First-principles data

[HSE06 ΔSCF on r²SCAN+rVV10 geometries] hydroxylated monoclinic (-111) HfO2 with surface densities of 2.3 × 10¹⁴ cm⁻² terminal OH, 2.3 × 10¹⁴ cm⁻² bridging OH and 2.3 × 10¹⁴ cm⁻² H2O, surface Hf atom (bonded to 6 O, and to N of the adsorbate; 1.9 Å below the adsorbate-free surface's top heavy atom) beside reacted Hf(NEtMe)4 (turned into C12H33HfN4 (with H from the slab, on Hf and O)), coverage 0.76 per nm² (remark: its lab check passed, but had no case like this; its calibration, in a metal, may not carry over; other products may be lower; less sure for a transition metal in a compound): Hf 4f7/2 binding energy (referenced to the vacuum level of the adsorbate-free surface, calibrated to one measured line) = 20.94 eV